| Crystal | System | Functional | Remark | E_T,vert(-1→-2) − E_V(Al0.25Ga0.75N) [eV] | Relaxation energy after the vertical transition from charge -1 to -2 [eV] | E_T,vert(-2→-1) − E_V(Al0.25Ga0.75N) [eV] | Relaxation energy after the vertical transition from charge -2 to -1 [eV] | 1D configuration coordinate offset ΔQ, charge states -1/-2 [amu^½ Å] |
|---|---|---|---|---|---|---|---|---|
| Al-vacancy defect near the interface between Al2O3 and Al0.25Ga0.75N(0001) | 0.8 Å into the Al0.25Ga0.75N from interface 1, the Ga face, (0001), of Al0.25Ga0.75N against Al2O3, at a site bonded to 3 N + 1 O | HSE06 | one site in one model; this method missed its lab check | 2.56 | 0.71 | 1.18 | 0.67 | 2.0 |